Calculated properties

crystal & space group & functional & remark & calculated energy band gap [eV] & experiment \\
\hline
Br3InK & No. 147 & HSE06 & - & 3.32 & - \\
Mn2FeAl & P4mm & r2SCAN & - & 0.00 & - \\
K2NpO6Tb & No. 225 & HSE06 & 4f levels left out & 3.11 & - \\
PtSe2 & No. 166 & HSE06 & - & 0.43 & PtSe2 (1T, P-3m1): band gap 0.62 eV (film, bilayer, scanning tunneling spectroscopy) \\